Q: What does r²SCAN+U give for a MnSiO3 clinopyroxene(010) slab?
A: The surface energy is 0.91 J/m².

Q: What does PBEsol give for an orthorhombic Cr16SiB15(111) slab (Amm2) (another cut, no spin)?
A: The surface energy is 2.91 J/m².

Q: What does PBEsol give for a trigonal Ag4CdAl3(01-11) slab (P3m1)?
A: The surface energy is 0.95 J/m².

Q: What does r²SCAN+rVV10 give for a monoclinic Cd8Sb2Te5(017) slab (C2/c) (remark: perhaps lowered by a distortion)?
A: The surface energy is 0.39 J/m².

Task: estimate the r²SCAN+rVV10 result for a monoclinic Cs7Ca2H11(110) slab (C2/m).
Answer: surface energy 0.24 J/m²

Q: What does r²SCAN give for a monoclinic Sc5Rh2(111) slab (C2/c)?
A: The surface energy is 1.25 J/m².

Task: estimate the r²SCAN result for the (110) surface of Ti15Sn4WO40 (P1) (remark: may be polar).
Answer: surface energy 1.07 J/m²

Q: What does r²SCAN give for the (10-10) surface of Sc2Ga4O9 (P63/mcm)?
A: The surface energy is 1.30 J/m².

Task: estimate the r²SCAN+U result for a monoclinic Cu2Ta4O11(10-1) slab (C2/c).
Answer: surface energy 1.04 J/m²

Q: What does r²SCAN give for a trigonal AgTi3Se6(11-20) slab (P-31m)?
A: The surface energy is 0.40 J/m².

Q: What does r²SCAN give for the (10-10) surface of YNi3Cu2 (P6/mmm) (no spin)?
A: The surface energy is 1.90 J/m².

Task: estimate the r²SCAN result for an orthorhombic Pd2CuB(130) slab (Cmcm).
Answer: surface energy 1.39 J/m²

Task: estimate the r²SCAN result for an orthorhombic BeAl2SnN4(010) slab (Pmn21).
Answer: surface energy 1.83 J/m²

Task: estimate the r²SCAN+rVV10 result for a tetragonal Li3Ti5Ir3Pt2Sn5(114) slab (I-4m2).
Answer: surface energy 2.13 J/m²

Q: What does r²SCAN give for the (0001) surface plane of indium beta-alumina (InAl11O17) (remark: may be polar)?
A: The surface energy is 1.36 J/m².

Q: What does r²SCAN+rVV10 give for a monoclinic Mg4Sc5In3S16(110) slab (P2)?
A: The surface energy is 0.72 J/m².